Computed values

Q: What does r2SCAN+rVV10 give for a surface Ge atom (bonded to H and 3 Ge; 0.5 Å below the adsorbate-free surface's top heavy atom; one of 2 alike) beside the adsorbed product of the step H2 → H* + H* (H2 dissociates at a bond to H) on bare Ge(100), with buckled dimers (p(2×2)) (coverage 0.78 per nm²) (remark: the product may have lower forms)?
A: The bond length d(Ge-H) is 1.54 Å, the length of the shortest germanium–germanium bond is 2.46 Å and the Ge-Ge bond length (max) is 2.49 Å.